Calculated properties

In the lab, V3Ge (Pm-3n) shows a = 4.76 Å (beta-W type (A15)). vdW-DF-cx predicts that A15 V₃Ge in Pm3̄n has a lattice constant a of 4.710 Å.
In the lab, Cu3Au (Pm-3m) shows a = 3.75 Å (L1_2). HSEsol predicts that auricupride (Cu₃Au) has a lattice constant a of 3.723 Å.